DFT results

1. PtSe₂, sheet: r2SCAN meta-GGA CBM depth below vacuum 4.39 eV
2. P₂Te₂Se, sheet: DFT (PBE) CBM depth below vacuum 3.04 eV
3. GeSiO₃, sheet: DFT (PBEsol) CBM depth below vacuum 1.57 eV
4. BiI₃, sheet: PBEsol+D3(BJ) CBM depth below vacuum 3.83 eV
5. Sb2Se2Te, sheet, +1.5% uniaxial strain in its plane, at right angles to a shortest lattice vector: r2SCAN meta-GGA CBM depth below vacuum 4.75 eV
6. ordered W₀.₂₅Mo₀.₇₅S₀.₂₅Se₁.₇₅, sheet, +1% biaxial strain in its plane: r2SCAN meta-GGA (remark: doubtful) CBM depth below vacuum 4.24 eV
7. Zr2S3Se, sheet: DFT (PBEsol) CBM depth below vacuum 5.36 eV
8. InS, sheet, on the lattice of InSe: HSE06@PBE CBM depth below vacuum 4.96 eV
9. BiSbS₃, sheet: DFT (PBE) (remark: doubtful) CBM depth below vacuum 5.28 eV
10. ordered Hf₀.₅Zr₀.₅S₂, sheet: optB88-vdW CBM depth below vacuum 5.54 eV
11. WMoO6, sheet, +3% biaxial strain in its plane: HSE06@PBE (remark: doubtful) CBM depth below vacuum 6.53 eV
12. SnHf₂S₆, sheet: HSEsol CBM depth below vacuum 5.34 eV
13. CdSnO2, sheet, on the lattice of PbSnO2: HSE06@PBE CBM depth below vacuum 3.13 eV
14. Mo2SeTe3, sheet, -1% uniaxial strain along a shortest lattice vector: HSE06 hybrid DFT (remark: doubtful) CBM depth below vacuum 3.78 eV
15. MoO₃, sheet, +1.5% biaxial strain in its plane: DFT-LDA CBM depth below vacuum 7.00 eV
16. GaSbSe₃, sheet: DFT (PBE) (remark: doubtful) CBM depth below vacuum 5.01 eV